First-principles data

- ordered NaInAs$_{0.5}$P$_{0.5}$ (space group P$\bar{1}$, No. 2): LDA (remark: doubtful: it includes the strain energy of another functional's geometry) mixing energy relative to NaInP and NaInAs in the C2/m structure 0.660 meV atom⁻¹